r2SCAN run on ZrNb3Al2C2 (P3m1, #156), B_C center (next to 3 Nb and 3 Zr), 1 of 8 replaced finished: lattice constant a = 3.159 Å, lattice parameter c = 14.14 Å, average bond length at the dopant site (6 nearest neighbors) = 2.261 Å, volume change per atom = 0.739 %
r2SCAN run on Pd4Ag2Cu3 (C2/m, #12) finished: lattice constant a = 8.560 Å, cell parameter along the b axis = 3.944 Å, lattice parameter c = 8.107 Å
r2SCAN run on Mg2FeTaO6 (R3), Ru substituting for Fe, 1 in 4 (remark: not the ground state) finished: lattice constant a = 5.142 Å, lattice parameter c = 13.91 Å, average bond length at the dopant site (3 nearest neighbors) = 2.041 Å, volume change per atom = 0.379 %
r2SCAN run on Rh2CoAl4 (P4/mmm, #123), Ag_Rh center (site 1 of 2), 1 of 8 replaced finished: lattice constant a = 4.144 Å, lattice parameter c = 5.819 Å, average bond length at the dopant site (8 nearest neighbors) = 2.585 Å, volume change per atom = 1.501 %